Simulation summary

Crystal  Case  Theory  Remark  Core-level Ge 3d5/2 binding energy (from the vacuum level of the adsorbate-free surface, calibrated to one measured line) [eV]  Core-level Ge 3d5/2 binding-energy shift (relative to the substrate's own line) [eV]
clean (100) surface of germanium with p(2×2) ordering of buckled dimers  surface Ge atom (bonded to 2 Ge, and to O of the adsorbate; 0.2 Å above the adsorbate-free surface's top heavy atom) beside adsorbed atomic O, surface concentration Γ = 0.78 nm⁻²  HSE06 ΔSCF on r²SCAN+rVV10 geometries  a 3p hole stands in for the 3d one; a bond of the surface opens  33.89  0.07